First-principles data

## m-HfO2(010) between Pt(111) electrodes, Hf atom (bonded to 4 O at 1.97 to 2.08 Å, 1 Pt at 2.67 Å and 1 N at 2.74 Å; bonded to the added N; 2.5 Å into the monoclinic HfO2(010) from the electrode's outer plane) at interstitial N (1.2 Å outside the electrode's outer plane) in a stack
r2SCAN ΔSCF results
remark: atoms' shifts narrowly missed their lab check; one small model of the interface; the oxide's binding energies are probably too high
Hf 4f core-level shift relative to the free HfF4 molecule (solid BE from E_F, molecular BE from E_vac): -9.31 eV